Relaxed structures from a DFT study of SF6 adsorbed on bare Ni(111)

They can include metastable forms and reference structures, such as a clean host or a free molecule. Learned potentials proposed many of the starting structures, and made any amorphous part.

A slab (F6Ni64S, net moment 50.4 μB), relaxed in r2SCAN+rVV10 with the first 32 atoms held:
71
Lattice="9.8011 0 0 -4.9006 8.488 0 0 0 27" pbc="T T F"
Ni 0 1.415 5
Ni 2.45 1.415 5
Ni 4.901 1.415 5
Ni 7.351 1.415 5
Ni -1.225 3.537 5
Ni 1.225 3.537 5
Ni 3.675 3.537 5
Ni 6.126 3.537 5
Ni -2.45 5.659 5
Ni 0 5.659 5
Ni 2.45 5.659 5
Ni 4.901 5.659 5
Ni -3.675 7.781 5
Ni -1.225 7.781 5
Ni 1.225 7.781 5
Ni 3.675 7.781 5
Ni 1.225 0.707 7.001
Ni 3.675 0.707 7.001
Ni 6.126 0.707 7.001
Ni 8.576 0.707 7.001
Ni 0 2.829 7.001
Ni 2.45 2.829 7.001
Ni 4.901 2.829 7.001
Ni 7.351 2.829 7.001
Ni -1.225 4.951 7.001
Ni 1.225 4.951 7.001
Ni 3.675 4.951 7.001
Ni 6.126 4.951 7.001
Ni -2.45 7.073 7.001
Ni 0 7.073 7.001
Ni 2.45 7.073 7.001
Ni 4.901 7.073 7.001
Ni -1.212 2.114 8.992
Ni 1.238 2.113 8.992
Ni 3.688 2.114 8.992
Ni 6.138 2.114 8.993
Ni -2.438 4.237 8.992
Ni 0.013 4.236 8.993
Ni 2.463 4.236 8.993
Ni 4.913 4.237 8.992
Ni -3.663 6.359 8.992
Ni -1.213 6.359 8.992
Ni 1.238 6.358 8.993
Ni 3.689 6.359 8.992
Ni -4.888 8.48 8.991
Ni -2.438 8.48 8.992
Ni 0.012 8.481 8.992
Ni 2.463 8.48 8.992
Ni 0.019 1.402 10.978
Ni 2.47 1.402 10.978
Ni 4.92 1.403 10.979
Ni 7.37 1.403 10.979
Ni -1.208 3.524 10.976
Ni 1.245 3.523 10.977
Ni 3.697 3.524 10.976
Ni 6.145 3.525 10.979
Ni -2.432 5.647 10.978
Ni 0.018 5.648 10.978
Ni 2.472 5.648 10.977
Ni 4.921 5.647 10.978
Ni -3.656 7.769 10.978
Ni -1.206 7.77 10.978
Ni 1.245 7.771 10.976
Ni 3.695 7.77 10.978
F 1.223 3.643 14.019
F 0.14 5.594 14.023
F 2.371 5.556 14.025
S 1.243 4.929 14.937
F 0.118 4.303 15.838
F 2.345 4.265 15.841
F 1.264 6.213 15.844

A slab (F6Ni64S, net moment 50.4 μB), relaxed in r2SCAN+rVV10 with the first 32 atoms held:
71
Lattice="9.8011 0 0 -4.9006 8.488 0 0 0 27" pbc="T T F"
Ni 0 1.415 5
Ni 2.45 1.415 5
Ni 4.901 1.415 5
Ni 7.351 1.415 5
Ni -1.225 3.537 5
Ni 1.225 3.537 5
Ni 3.675 3.537 5
Ni 6.126 3.537 5
Ni -2.45 5.659 5
Ni 0 5.659 5
Ni 2.45 5.659 5
Ni 4.901 5.659 5
Ni -3.675 7.781 5
Ni -1.225 7.781 5
Ni 1.225 7.781 5
Ni 3.675 7.781 5
Ni 1.225 0.707 7.001
Ni 3.675 0.707 7.001
Ni 6.126 0.707 7.001
Ni 8.576 0.707 7.001
Ni 0 2.829 7.001
Ni 2.45 2.829 7.001
Ni 4.901 2.829 7.001
Ni 7.351 2.829 7.001
Ni -1.225 4.951 7.001
Ni 1.225 4.951 7.001
Ni 3.675 4.951 7.001
Ni 6.126 4.951 7.001
Ni -2.45 7.073 7.001
Ni 0 7.073 7.001
Ni 2.45 7.073 7.001
Ni 4.901 7.073 7.001
Ni -1.212 2.114 8.993
Ni 1.238 2.114 8.993
Ni 3.688 2.115 8.993
Ni 6.138 2.115 8.993
Ni -2.438 4.237 8.992
Ni 0.013 4.237 8.993
Ni 2.463 4.237 8.992
Ni 4.913 4.237 8.992
Ni -3.663 6.359 8.991
Ni -1.213 6.359 8.992
Ni 1.238 6.359 8.992
Ni 3.689 6.359 8.991
Ni -4.888 8.48 8.992
Ni -2.438 8.481 8.992
Ni 0.013 8.481 8.992
Ni 2.463 8.481 8.991
Ni 0.02 1.402 10.977
Ni 2.47 1.403 10.979
Ni 4.92 1.404 10.979
Ni 7.37 1.403 10.978
Ni -1.207 3.524 10.978
Ni 1.247 3.525 10.978
Ni 3.696 3.526 10.978
Ni 6.144 3.526 10.978
Ni -2.433 5.649 10.975
Ni 2.472 5.649 10.976
Ni 4.92 5.648 10.978
Ni 0.02 5.651 10.977
Ni -3.656 7.77 10.978
Ni -1.206 7.771 10.977
Ni 1.245 7.771 10.977
Ni 3.695 7.77 10.978
F -1.17 3.819 14.018
F -0.015 5.727 13.961
F 1.059 3.777 14.091
S -0.071 4.485 14.937
F -1.2 5.194 15.77
F 1.026 5.151 15.845
F -0.127 3.245 15.902

A slab (F6Ni64S, net moment 50.4 μB), relaxed in r2SCAN+rVV10 with the first 32 atoms held:
71
Lattice="9.8011 0 0 -4.9006 8.488 0 0 0 27" pbc="T T F"
Ni 0 1.415 5
Ni 2.45 1.415 5
Ni 4.901 1.415 5
Ni 7.351 1.415 5
Ni -1.225 3.537 5
Ni 1.225 3.537 5
Ni 3.675 3.537 5
Ni 6.126 3.537 5
Ni -2.45 5.659 5
Ni 0 5.659 5
Ni 2.45 5.659 5
Ni 4.901 5.659 5
Ni -3.675 7.781 5
Ni -1.225 7.781 5
Ni 1.225 7.781 5
Ni 3.675 7.781 5
Ni 1.225 0.707 7.001
Ni 3.675 0.707 7.001
Ni 6.126 0.707 7.001
Ni 8.576 0.707 7.001
Ni 0 2.829 7.001
Ni 2.45 2.829 7.001
Ni 4.901 2.829 7.001
Ni 7.351 2.829 7.001
Ni -1.225 4.951 7.001
Ni 1.225 4.951 7.001
Ni 3.675 4.951 7.001
Ni 6.126 4.951 7.001
Ni -2.45 7.073 7.001
Ni 0 7.073 7.001
Ni 2.45 7.073 7.001
Ni 4.901 7.073 7.001
Ni -1.213 2.115 8.991
Ni 1.237 2.115 8.992
Ni 3.689 2.115 8.992
Ni 6.139 2.115 8.991
Ni -2.438 4.236 8.991
Ni 0.012 4.236 8.992
Ni 2.463 4.237 8.993
Ni 4.914 4.236 8.991
Ni -3.663 6.358 8.992
Ni -1.212 6.358 8.992
Ni 1.238 6.358 8.993
Ni 3.688 6.358 8.992
Ni -4.888 8.481 8.992
Ni -2.438 8.48 8.993
Ni 0.013 8.481 8.992
Ni 2.463 8.481 8.992
Ni 0.018 1.404 10.976
Ni 2.47 1.406 10.977
Ni 4.922 1.404 10.976
Ni 7.37 1.403 10.978
Ni -1.206 3.525 10.978
Ni 1.244 3.526 10.978
Ni 3.695 3.526 10.978
Ni 6.145 3.525 10.978
Ni -2.431 5.645 10.976
Ni 0.02 5.646 10.978
Ni 2.47 5.647 10.979
Ni 4.92 5.646 10.978
Ni -3.658 7.768 10.977
Ni -1.203 7.768 10.978
Ni 1.246 7.769 10.978
Ni 3.694 7.769 10.978
F 2.45 1.289 14.023
F -1.343 7.841 14.028
F -3.574 7.85 14.021
S 2.442 0.002 14.939
F 3.556 0.641 15.846
F 1.329 0.651 15.839
F -2.467 7.205 15.844

A slab (F6Ni64S, net moment 50.4 μB), relaxed in r2SCAN+rVV10 with the first 32 atoms held:
71
Lattice="9.8011 0 0 -4.9006 8.488 0 0 0 27" pbc="T T F"
Ni 0 1.415 5
Ni 2.45 1.415 5
Ni 4.901 1.415 5
Ni 7.351 1.415 5
Ni -1.225 3.537 5
Ni 1.225 3.537 5
Ni 3.675 3.537 5
Ni 6.126 3.537 5
Ni -2.45 5.659 5
Ni 0 5.659 5
Ni 2.45 5.659 5
Ni 4.901 5.659 5
Ni -3.675 7.781 5
Ni -1.225 7.781 5
Ni 1.225 7.781 5
Ni 3.675 7.781 5
Ni 1.225 0.707 7.001
Ni 3.675 0.707 7.001
Ni 6.126 0.707 7.001
Ni 8.576 0.707 7.001
Ni 0 2.829 7.001
Ni 2.45 2.829 7.001
Ni 4.901 2.829 7.001
Ni 7.351 2.829 7.001
Ni -1.225 4.951 7.001
Ni 1.225 4.951 7.001
Ni 3.675 4.951 7.001
Ni 6.126 4.951 7.001
Ni -2.45 7.073 7.001
Ni 0 7.073 7.001
Ni 2.45 7.073 7.001
Ni 4.901 7.073 7.001
Ni -1.212 2.115 8.992
Ni 1.237 2.115 8.992
Ni 3.688 2.115 8.993
Ni 6.139 2.115 8.992
Ni -2.437 4.236 8.991
Ni 0.012 4.236 8.992
Ni 2.463 4.237 8.992
Ni 4.914 4.237 8.992
Ni -3.662 6.358 8.992
Ni -1.212 6.358 8.992
Ni 1.238 6.358 8.992
Ni 3.688 6.359 8.993
Ni -4.888 8.481 8.992
Ni -2.438 8.48 8.993
Ni 0.013 8.48 8.993
Ni 2.463 8.481 8.992
Ni 0.019 1.403 10.978
Ni 2.468 1.404 10.978
Ni 4.923 1.405 10.977
Ni 7.372 1.403 10.978
Ni -1.205 3.525 10.978
Ni 1.244 3.526 10.978
Ni 3.695 3.528 10.976
Ni 6.146 3.526 10.978
Ni -2.431 5.647 10.978
Ni 0.02 5.647 10.978
Ni 2.47 5.647 10.979
Ni 4.92 5.647 10.979
Ni -3.657 7.768 10.977
Ni -1.205 7.767 10.978
Ni 1.247 7.768 10.977
Ni 3.695 7.769 10.979
F 2.576 1.37 14.019
F 4.806 1.418 14.015
F -1.168 7.951 14.039
S 3.706 0.76 14.939
F 4.835 0.152 15.849
F 3.68 2.057 15.828
F 2.608 0.104 15.853

A slab (F6Ni64S, net moment 50.3 μB), relaxed in r2SCAN+rVV10 with the first 32 atoms held:
71
Lattice="9.8011 0 0 -4.9006 8.488 0 0 0 27" pbc="T T F"
Ni 0 1.415 5
Ni 2.45 1.415 5
Ni 4.901 1.415 5
Ni 7.351 1.415 5
Ni -1.225 3.537 5
Ni 1.225 3.537 5
Ni 3.675 3.537 5
Ni 6.126 3.537 5
Ni -2.45 5.659 5
Ni 0 5.659 5
Ni 2.45 5.659 5
Ni 4.901 5.659 5
Ni -3.675 7.781 5
Ni -1.225 7.781 5
Ni 1.225 7.781 5
Ni 3.675 7.781 5
Ni 1.225 0.707 7.001
Ni 3.675 0.707 7.001
Ni 6.126 0.707 7.001
Ni 8.576 0.707 7.001
Ni 0 2.829 7.001
Ni 2.45 2.829 7.001
Ni 4.901 2.829 7.001
Ni 7.351 2.829 7.001
Ni -1.225 4.951 7.001
Ni 1.225 4.951 7.001
Ni 3.675 4.951 7.001
Ni 6.126 4.951 7.001
Ni -2.45 7.073 7.001
Ni 0 7.073 7.001
Ni 2.45 7.073 7.001
Ni 4.901 7.073 7.001
Ni -1.209 2.13 9.013
Ni 1.238 2.131 9.016
Ni 3.687 2.115 8.985
Ni 6.141 2.113 8.985
Ni -2.431 4.241 8.986
Ni 0.012 4.229 8.982
Ni 2.455 4.241 8.986
Ni 4.912 4.237 8.985
Ni -3.648 6.351 9.015
Ni -1.218 6.362 8.982
Ni 1.244 6.362 8.982
Ni 3.674 6.35 9.015
Ni -4.887 8.48 8.977
Ni -2.424 8.472 9.015
Ni 0.012 8.473 8.986
Ni 2.451 8.47 9.013
Ni 0.017 5.649 10.864
Ni 0.019 1.389 10.977
Ni 2.466 1.402 10.967
Ni 4.919 1.439 10.955
Ni 7.374 1.401 10.963
Ni -1.22 3.507 11.031
Ni 1.258 3.51 11.031
Ni 3.725 3.508 10.956
Ni 6.114 3.509 10.956
Ni -2.456 5.646 11.032
Ni 2.49 5.644 11.031
Ni 4.92 5.652 10.966
Ni -3.667 7.776 10.978
Ni -1.216 7.792 11.033
Ni 1.254 7.791 11.03
Ni 3.708 7.777 10.977
F -1.751 4.623 12.66
F 1.792 4.626 12.674
F 0.026 7.697 12.662
S 0.033 5.648 13.738
F 0.031 4.332 14.566
F -1.106 6.31 14.568
F 1.177 6.308 14.559

A slab (F6Ni64S, net moment 49.5 μB), relaxed in r2SCAN+rVV10 with the first 32 atoms held:
71
Lattice="9.8011 0 0 -4.9006 8.488 0 0 0 27" pbc="T T F"
Ni 0 1.415 5
Ni 2.45 1.415 5
Ni 4.901 1.415 5
Ni 7.351 1.415 5
Ni -1.225 3.537 5
Ni 1.225 3.537 5
Ni 3.675 3.537 5
Ni 6.126 3.537 5
Ni -2.45 5.659 5
Ni 0 5.659 5
Ni 2.45 5.659 5
Ni 4.901 5.659 5
Ni -3.675 7.781 5
Ni -1.225 7.781 5
Ni 1.225 7.781 5
Ni 3.675 7.781 5
Ni 1.225 0.707 7.001
Ni 3.675 0.707 7.001
Ni 6.126 0.707 7.001
Ni 8.576 0.707 7.001
Ni 0 2.829 7.001
Ni 2.45 2.829 7.001
Ni 4.901 2.829 7.001
Ni 7.351 2.829 7.001
Ni -1.225 4.951 7.001
Ni 1.225 4.951 7.001
Ni 3.675 4.951 7.001
Ni 6.126 4.951 7.001
Ni -2.45 7.073 7.001
Ni 0 7.073 7.001
Ni 2.45 7.073 7.001
Ni 4.901 7.073 7.001
Ni -1.204 2.118 8.979
Ni 1.227 2.118 8.979
Ni 3.682 2.113 8.968
Ni 6.14 2.114 8.966
Ni -2.417 4.249 9.04
Ni 0.011 4.246 9.015
Ni 2.444 4.248 9.041
Ni 4.912 4.243 8.968
Ni -3.658 6.367 8.982
Ni -1.209 6.356 9.014
Ni 1.229 6.355 9.015
Ni 3.68 6.366 8.979
Ni -4.887 8.48 9.038
Ni -2.442 8.472 8.982
Ni 0.012 8.457 9.04
Ni 2.464 8.472 8.979
Ni 2.509 1.428 10.932
Ni 7.327 1.428 10.929
Ni 4.918 5.601 10.932
Ni 0.018 1.366 11.008
Ni 4.919 1.436 10.968
Ni -1.261 3.515 11.015
Ni 1.298 3.515 11.016
Ni 3.721 3.51 10.97
Ni 6.116 3.51 10.968
Ni -2.467 5.61 11.015
Ni 2.506 5.606 11.016
Ni -3.692 7.79 11.012
Ni -1.191 7.82 11.015
Ni 1.226 7.822 11.015
Ni 3.727 7.789 11.008
Ni 0.019 5.647 11.116
F 0.01 2.752 12.429
F -2.5 7.102 12.435
F 2.522 7.104 12.429
S 0.016 5.65 13.036
F -1.127 4.991 13.909
F 1.154 4.992 13.918
F 0.015 6.969 13.909

A slab (F6Ni64S, net moment 39.7 μB), relaxed in rev-vdW-DF2 with the first 32 atoms held:
71
Lattice="9.8913 0 0 -4.9457 8.5661 0 0 0 27.2484" pbc="T T F"
Ni 0 1.428 5.046
Ni 2.472 1.428 5.046
Ni 4.946 1.428 5.046
Ni 7.419 1.428 5.046
Ni -1.236 3.57 5.046
Ni 1.236 3.57 5.046
Ni 3.709 3.57 5.046
Ni 6.182 3.57 5.046
Ni -2.473 5.711 5.046
Ni 0 5.711 5.046
Ni 2.473 5.711 5.046
Ni 4.946 5.711 5.046
Ni -3.709 7.853 5.046
Ni -1.236 7.853 5.046
Ni 1.236 7.853 5.046
Ni 3.709 7.853 5.046
Ni 1.236 0.714 7.065
Ni 3.709 0.714 7.065
Ni 6.182 0.714 7.065
Ni 8.655 0.714 7.065
Ni 0 2.855 7.065
Ni 2.472 2.855 7.065
Ni 4.946 2.855 7.065
Ni 7.419 2.855 7.065
Ni -1.236 4.997 7.065
Ni 1.236 4.997 7.065
Ni 3.709 4.997 7.065
Ni 6.182 4.997 7.065
Ni -2.473 7.138 7.065
Ni 0 7.138 7.065
Ni 2.473 7.138 7.065
Ni 4.946 7.138 7.065
Ni -1.233 2.139 9.079
Ni 1.24 2.139 9.079
Ni 3.713 2.139 9.079
Ni 6.186 2.139 9.08
Ni -2.469 4.281 9.079
Ni 0.003 4.281 9.078
Ni 2.476 4.281 9.078
Ni 4.949 4.281 9.079
Ni -3.706 6.423 9.079
Ni -1.234 6.423 9.078
Ni 1.24 6.423 9.078
Ni 3.713 6.423 9.078
Ni -4.942 8.564 9.079
Ni -2.47 8.564 9.079
Ni 0.003 8.564 9.079
Ni 2.477 8.564 9.079
Ni 0.003 1.426 11.077
Ni 2.476 1.426 11.077
Ni 4.949 1.426 11.077
Ni 7.422 1.426 11.078
Ni -1.234 3.567 11.076
Ni 1.24 3.567 11.073
Ni 3.713 3.567 11.075
Ni 6.185 3.568 11.077
Ni -2.47 5.709 11.077
Ni 0.002 5.71 11.073
Ni 2.477 5.71 11.072
Ni 4.949 5.709 11.077
Ni -3.706 7.851 11.077
Ni -1.233 7.851 11.077
Ni 1.239 7.852 11.075
Ni 3.712 7.851 11.076
F 1.404 3.775 14.318
F 0.09 5.61 14.316
F 2.336 5.831 14.29
S 1.286 5.08 15.232
F 2.482 4.551 16.141
F 1.169 6.384 16.139
F 0.238 4.33 16.167

A slab (F6Ni64S, net moment 40.8 μB), relaxed in vdW-DF2 with the first 32 atoms held:
71
Lattice="10.2343 0 0 -5.1172 8.8632 0 0 0 28.1934" pbc="T T F"
Ni 0 1.478 5.221
Ni 2.558 1.478 5.221
Ni 5.118 1.478 5.221
Ni 7.676 1.478 5.221
Ni -1.279 3.693 5.221
Ni 1.279 3.693 5.221
Ni 3.837 3.693 5.221
Ni 6.397 3.693 5.221
Ni -2.558 5.909 5.221
Ni 0 5.909 5.221
Ni 2.558 5.909 5.221
Ni 5.118 5.909 5.221
Ni -3.837 8.125 5.221
Ni -1.279 8.125 5.221
Ni 1.279 8.125 5.221
Ni 3.837 8.125 5.221
Ni 1.279 0.738 7.31
Ni 3.837 0.738 7.31
Ni 6.397 0.738 7.31
Ni 8.955 0.738 7.31
Ni 0 2.954 7.31
Ni 2.558 2.954 7.31
Ni 5.118 2.954 7.31
Ni 7.676 2.954 7.31
Ni -1.279 5.17 7.31
Ni 1.279 5.17 7.31
Ni 3.837 5.17 7.31
Ni 6.397 5.17 7.31
Ni -2.558 7.386 7.31
Ni 0 7.386 7.31
Ni 2.558 7.386 7.31
Ni 5.118 7.386 7.31
Ni 2.558 0.001 9.381
Ni 10.233 0 9.38
Ni -1.275 2.22 9.379
Ni 1.279 2.234 9.398
Ni 3.832 2.22 9.379
Ni 6.396 2.216 9.381
Ni -2.553 4.434 9.379
Ni 0.017 4.442 9.445
Ni 2.541 4.441 9.445
Ni 5.11 4.434 9.379
Ni -1.265 6.639 9.397
Ni 1.278 6.627 9.445
Ni 3.822 6.638 9.398
Ni 6.395 6.647 9.381
Ni 0.001 8.856 9.379
Ni 2.557 8.856 9.379
Ni -0.02 1.452 11.439
Ni 2.573 1.452 11.44
Ni 5.122 1.482 11.448
Ni 7.666 1.482 11.449
Ni -1.322 3.672 11.43
Ni 3.877 3.67 11.432
Ni 6.394 3.685 11.448
Ni -2.594 5.91 11.439
Ni 5.146 5.909 11.44
Ni -3.842 8.126 11.445
Ni -1.299 8.155 11.439
Ni 1.276 8.171 11.43
Ni 3.849 8.153 11.439
Ni 1.278 3.65 11.56
Ni -0.042 5.933 11.558
Ni 2.595 5.931 11.561
F 1.273 3.276 13.461
F -0.377 6.123 13.456
F 2.913 6.118 13.463
S 1.267 5.172 14.792
F 0.082 4.488 15.664
F 2.45 4.488 15.667
F 1.266 6.538 15.667

A slab (F6Ni64S, net moment 40.4 μB), relaxed in rev-vdW-DF2 with the first 32 atoms held:
71
Lattice="9.8913 0 0 -4.9457 8.5661 0 0 0 27.2484" pbc="T T F"
Ni 0 1.428 5.046
Ni 2.472 1.428 5.046
Ni 4.946 1.428 5.046
Ni 7.419 1.428 5.046
Ni -1.236 3.57 5.046
Ni 1.236 3.57 5.046
Ni 3.709 3.57 5.046
Ni 6.182 3.57 5.046
Ni -2.473 5.711 5.046
Ni 0 5.711 5.046
Ni 2.473 5.711 5.046
Ni 4.946 5.711 5.046
Ni -3.709 7.853 5.046
Ni -1.236 7.853 5.046
Ni 1.236 7.853 5.046
Ni 3.709 7.853 5.046
Ni 1.236 0.714 7.065
Ni 3.709 0.714 7.065
Ni 6.182 0.714 7.065
Ni 8.655 0.714 7.065
Ni 0 2.855 7.065
Ni 2.472 2.855 7.065
Ni 4.946 2.855 7.065
Ni 7.419 2.855 7.065
Ni -1.236 4.997 7.065
Ni 1.236 4.997 7.065
Ni 3.709 4.997 7.065
Ni 6.182 4.997 7.065
Ni -2.473 7.138 7.065
Ni 0 7.138 7.065
Ni 2.473 7.138 7.065
Ni 4.946 7.138 7.065
Ni -1.225 2.14 9.061
Ni 1.235 2.142 9.061
Ni 3.715 2.137 9.052
Ni 6.186 2.139 9.053
Ni -2.451 4.288 9.12
Ni 0.006 4.291 9.102
Ni 2.465 4.287 9.12
Ni 4.952 4.279 9.052
Ni -3.699 6.425 9.061
Ni -1.223 6.417 9.101
Ni 1.233 6.415 9.102
Ni 3.708 6.426 9.061
Ni 0.006 8.545 9.12
Ni -4.939 8.562 9.139
Ni -2.468 8.557 9.061
Ni 2.479 8.557 9.061
Ni 2.513 1.442 11.018
Ni 7.39 1.444 11.018
Ni 4.953 5.668 11.018
Ni 0.008 1.395 11.094
Ni 4.952 1.454 11.066
Ni -1.286 3.548 11.098
Ni 1.302 3.548 11.098
Ni 3.745 3.548 11.066
Ni 6.162 3.55 11.066
Ni -2.507 5.666 11.096
Ni 2.524 5.664 11.098
Ni -3.727 7.862 11.095
Ni -1.215 7.904 11.096
Ni 1.23 7.905 11.097
Ni 3.742 7.862 11.094
Ni 0.007 5.707 11.229
F 0.003 2.777 12.541
F -2.536 7.175 12.543
F 2.542 7.175 12.541
S 0.007 5.707 13.178
F -1.156 5.037 14.064
F 1.168 5.036 14.067
F 0.005 7.049 14.064

A slab (F6Ni64S, net moment 40.5 μB), relaxed in vdW-DF2 with the first 32 atoms held:
71
Lattice="10.2343 0 0 -5.1172 8.8632 0 0 0 28.1934" pbc="T T F"
Ni 0 1.478 5.221
Ni 2.558 1.478 5.221
Ni 5.118 1.478 5.221
Ni 7.676 1.478 5.221
Ni -1.279 3.693 5.221
Ni 1.279 3.693 5.221
Ni 3.837 3.693 5.221
Ni 6.397 3.693 5.221
Ni -2.558 5.909 5.221
Ni 0 5.909 5.221
Ni 2.558 5.909 5.221
Ni 5.118 5.909 5.221
Ni -3.837 8.125 5.221
Ni -1.279 8.125 5.221
Ni 1.279 8.125 5.221
Ni 3.837 8.125 5.221
Ni 1.279 0.738 7.31
Ni 3.837 0.738 7.31
Ni 6.397 0.738 7.31
Ni 8.955 0.738 7.31
Ni 0 2.954 7.31
Ni 2.558 2.954 7.31
Ni 5.118 2.954 7.31
Ni 7.676 2.954 7.31
Ni -1.279 5.17 7.31
Ni 1.279 5.17 7.31
Ni 3.837 5.17 7.31
Ni 6.397 5.17 7.31
Ni -2.558 7.386 7.31
Ni 0 7.386 7.31
Ni 2.558 7.386 7.31
Ni 5.118 7.386 7.31
Ni -1.268 2.217 9.373
Ni 1.271 2.218 9.373
Ni 3.839 2.212 9.359
Ni 6.399 2.214 9.359
Ni -2.534 4.442 9.441
Ni 0.004 4.446 9.429
Ni 2.543 4.44 9.441
Ni 5.121 4.432 9.359
Ni -1.265 6.639 9.429
Ni 1.269 6.637 9.429
Ni -3.828 6.652 9.373
Ni 3.831 6.653 9.373
Ni 0.003 8.837 9.441
Ni -2.558 8.852 9.373
Ni 2.563 8.852 9.373
Ni -5.114 8.861 9.463
Ni 2.603 1.5 11.392
Ni 5.119 1.516 11.448
Ni 7.634 1.501 11.392
Ni 3.877 3.67 11.448
Ni 6.364 3.672 11.448
Ni 5.119 5.859 11.392
Ni 0.003 1.426 11.491
Ni -1.358 3.682 11.484
Ni 1.365 3.682 11.485
Ni -2.605 5.842 11.483
Ni 2.611 5.84 11.485
Ni -3.879 8.148 11.49
Ni 3.884 8.147 11.491
Ni -1.245 8.199 11.483
Ni 1.249 8.198 11.484
Ni 0 5.909 11.693
F -0.003 2.894 12.917
F -2.614 7.418 12.919
F 2.61 7.418 12.916
S 0.001 5.908 13.688
F -1.2 5.219 14.602
F 1.198 5.217 14.607
F -0.002 7.293 14.602
